Task: estimate the PBEsol result for V6MoW3 (Amm2) (on the lattice of Nb6MoW3) (remark: without LO-TO splitting).
Answer: maximum zone-center phonon frequency (no LO-TO splitting) 227 cm^-1